* NbTi3Si2Ge2 (Pmmm), at 2.5 GPa: PBE mean atomic volume 16 A^3/atom
* Ni2AsSb (P-6m2, hexagonal), 8 GPa: PBEsol+SOC D(E) averaged from about 0.2 eV below to about 0.2 eV above EF 0.464 states/eV per atom, average Fermi velocity 6.052 10⁵ m/s